First-principles data

Task: estimate the LDA result for vacancy-compensated Mg-doped Pca2₁ Hf0.75Zr0.25O2, Mg on 6.25% of cation sites and vacancies on 3.12% of O sites (0 GPa, one Hf23Zr7Mg2O62 quasirandom supercell, lowest of the unconstrained ferroelectric switching paths found, 32 formula units) (remark: not checked against measurements).
Answer: ΔEsw (switching barrier) 27.7 meV per formula unit

Task: estimate the PBEsol result for polar orthorhombic (Pca21) Hf0.5Zr0.5O2 with Ca on 3.12% of the cation sites and Ta on 6.25% of the cation sites (stress-free, one quasi-random Zr15Hf14Ta2CaO64 cell, uniform polarization reversal with the polar and spacer layers swapping roles) (remark: not checked against measurements; another path to the same state is lower).
Answer: ΔEsw (switching barrier) 92.2 meV per formula unit

Q: What does HSE06 on r2SCAN+rVV10 geometries give for wurtzite-type GaN with magnesium substituted on 8.33% and zirconium on 8.33% of the cation sites ((0001) thin film, in-plane biaxial strain 0%, one Ga40Mg4Zr4N48 quasirandom supercell, homogeneous ferroelectric switching along the path through the planar h-BN-like configuration) (remark: not checked against measurements)?
A: The ΔEsw (switching barrier) is 435.3 meV per formula unit.

Task: estimate the LDA result for w-AlN with Mg at 6.25% of the metal sites and charge-balancing vacancies at 2.08% of the N sites (0 GPa, one Al45Mg3N47 quasirandom supercell, lowest of the unconstrained ferroelectric switching paths found, 48 formula units) (remark: not checked against measurements).
Answer: ΔEsw (switching barrier) 81.7 meV per formula unit

Q: What does r2SCAN+rVV10 give for Al- and V-codoped o-HfO2 (Pca2₁), Al at 3.12% and V at 3.12% of the cation sublattice (fully relaxed, one Hf30AlVO64 SQS, uniform switching through the tetragonal P4_2/nmc structure) (remark: not checked against measurements; the tetragonal structure is distorted)?
A: The ΔEsw (switching barrier) is 49.3 meV per formula unit, the energy of the switched state referenced to the as-built state, dopants staying on the same sites is 2.1 meV per formula unit and the Psp (half the switching charge along c) is 48.1 μC cm⁻².

Q: What does HSE06 on r2SCAN+rVV10 geometries give for Sr- and W-codoped o-HfO2 (Pca2₁), Sr at 6.25% and W at 6.25% of the cation sublattice (0 GPa, one Hf28Sr2W2O64 quasirandom supercell, lowest of the unconstrained ferroelectric switching paths found, 32 formula units) (remark: not checked against measurements; the saddle is unconfirmed)?
A: The ΔEsw (switching barrier) is 13.1 meV per formula unit.